Simulation summary

r2SCAN run on Ba3In2P4 (space group C2/c) finished: static dielectric constant ε_0 = 18.9
HSE06 run on K5H4Cl (space group Immm) finished: formation energy = -0.58 eV atom⁻¹
r2SCAN+D3(BJ) run on Al2Ga3N4P (space group R3m), ε_biax = +1% in the (10-10) plane finished: N(E) within ~0.2 eV of E_F = 0.064 states/eV per atom, strain energy = 2.458 meV per atom, avg. in-plane stress (+ = tension) = 3.300 GPa
PET-OMAD-S (machine-learned potential) run on NaLiH2S2 (space group C2) (remark: without LO-TO splitting) finished: top zone-centre optical mode = 2527 cm^-1